DFT results

At the the RPA on formation and cohesion (on r2SCAN's orbitals) level, orthorhombic vanadium(II) oxide (Pmmn) (remark: from bcc V and O2 molecules) shows an E$_{f}$ (RPA) of -1.99 eV per atom. Experiment gives VO (Fm-3m) a formation enthalpy of -100 kcal/mol (298 K).
According to the RPA on formation and cohesion (on r2SCAN's orbitals), WC-type osmium monoboride has an E$_{f}$ (RPA) of -0.22 eV per atom and a RPA cohesive energy of 7.36 eV per atom.
According to the RPA on formation and cohesion (on r2SCAN's orbitals), rhombohedral AuHgIn (R$\bar{3}$m) (remark: from fcc In) has an E$_{f}$ (RPA) of -0.10 eV per atom.